{"compound": "chalcopyrite MgSnAs₂", "method": "r2SCAN+rVV10", "net moment [μB/atom]": 0.00}
{"compound": "TiGeTe₄", "space_group": "Cmc2₁, no. 36", "method": "rev-vdW-DF2", "net moment [μB/atom]": 0.00}
{"compound": "Na₂SiOS₂", "space_group": "Cmc2₁, no. 36", "method": "DFT-r2SCAN", "net moment [μB/atom]": 0.00}
{"compound": "Mg₅Se₄S", "space_group": "Cmc2₁, no. 36", "method": "HSEsol", "net moment [μB/atom]": 0.00}
{"compound": "LiSc2Au3", "space_group": "P4/mmm", "method": "DFT-r2SCAN", "net moment [μB/atom]": 0.00}
{"compound": "Li₇TaO₆", "space_group": "P1, no. 1", "method": "DFT-r2SCAN", "net moment [μB/atom]": 0.00}
{"compound": "NdBO₃", "space_group": "P-1, no. 2", "method": "r2SCAN+rVV10", "remark": "4f moments left out", "net moment [μB/atom]": 0.00}
{"compound": "CaMg₈Cd₃S₁₂", "space_group": "P1, no. 1", "method": "r2SCANh", "net moment [μB/atom]": 0.00}
{"compound": "Li₄Ba₃Bi₄", "space_group": "Immm, no. 71", "method": "DFT-r2SCAN", "net moment [μB/atom]": 0.00}
{"compound": "Y₁₂Ni₆Tl", "space_group": "Im-3, no. 204", "method": "DFT-r2SCAN", "remark": "the magnetic order is undecided", "net moment [μB/atom]": 0.11}
{"compound": "Bi16MgNi7O48", "space_group": "C2/m", "method": "r2SCAN+U", "remark": "the magnetic order is undecided", "net moment [μB/atom]": 0.03}
{"compound": "PdSi₆₄", "space_group": "P-43m, no. 215", "method": "DFT-r2SCAN", "net moment [μB/atom]": 0.00}
{"compound": "Ba₃Ti₃O₈", "space_group": "Cmcm, no. 63", "method": "r2SCAN+rVV10", "net moment [μB/atom]": 0.14}
{"compound": "CaNiGe₂O₆", "space_group": "C2/c, no. 15", "method": "r2SCAN+U", "net moment [μB/atom]": 0.00}
{"compound": "beta-NiUO₄", "method": "r2SCAN+U+rVV10", "net moment [μB/atom]": 0.00}
{"compound": "HgZn₁₆Be₁₅Se₃₂", "space_group": "I-4, no. 82", "method": "B3LYP", "net moment [μB/atom]": 0.00}
{"compound": "Sb₄SiTe₇", "space_group": "P-3m1, no. 164", "method": "optB86b-vdW", "net moment [μB/atom]": 0.00}
{"compound": "Mg₄Au₃In", "space_group": "R-3m, no. 166", "method": "DFT-r2SCAN", "net moment [μB/atom]": 0.00}
{"compound": "ThCu2Ga2", "space_group": "P4/nmm", "method": "DFT-r2SCAN", "net moment [μB/atom]": 0.00}
{"compound": "CsAlO2", "space_group": "Fd-3m", "method": "r2SCAN+rVV10", "net moment [μB/atom]": 0.00}
{"compound": "AuSb₂", "space_group": "C2/c, no. 15", "method": "DFT-r2SCAN", "net moment [μB/atom]": 0.00}
{"compound": "Li₅Sn₂Bi", "space_group": "I4/mmm, no. 139", "method": "r2SCAN+rVV10", "net moment [μB/atom]": 0.00}
{"compound": "SrNiIr", "space_group": "Imma, no. 74", "method": "r2SCAN+rVV10", "net moment [μB/atom]": 0.10}
{"compound": "Tc₇Fe₃", "space_group": "P2₁, no. 4", "method": "DFT-r2SCAN", "remark": "the magnetic order is undecided", "net moment [μB/atom]": 0.59}